Computed values

Compound & Space group & Case & Functional & V/N [Å³/atom] \\
\hline
Nb$_{6}$Cr intermetallic & C2/m & +1% biaxial strain in the (010) plane & PET-MAD-S 1.6 (machine-learned potential) & 17.4 \\